| compound | system | theory | remark | result |
|---|---|---|---|---|
| 4H-SiC | O–C defect pair (O_{C}–C_{Si}), ground-state configuration in each charge state | DFT-HSE06 | not checked against measurements | charge-state transition level (+/2+) referenced to the VBM 1.32 eV; rate of change with pressure of ET − EV for the (+2/+1) level 4 meV/GPa; pressure coefficient of the (+2/+1) transition level relative to the conduction band, as depth below the CBM -2 meV/GPa |
| p(2×2)-O/Ir(111) (0.25 ML, fcc hollow) | O atom (bonded to 3 Ir of the surface) of adsorbed atomic O, adsorbed at an areal density of 0.98/nm² | RPBE ΔSCF on r2SCAN+rVV10 geometries | - | O 1s BE (vs. EF, one-point calibration to experiment) 530.23 eV |
| gaseous RhCl2 | name: rhodium dichloride | ωB97X-D3(BJ) | - | mode 1 harmonic frequency (4 modes sorted low to high) 69 cm⁻¹; mode 2 harmonic frequency (4 modes sorted low to high) 70 cm⁻¹; mode 3 harmonic frequency (4 modes sorted low to high) 352 cm⁻¹; mode 4 harmonic frequency (4 modes sorted low to high) 436 cm⁻¹ |
| AlClF(ads) → AlCl(ads) + F(ads) on Al-terminated Al3Ti(110) | - | RPBE//rev-vdW-DF2 | - | activation energy (Ea) relative to the adsorbed reactant state 0.56 eV |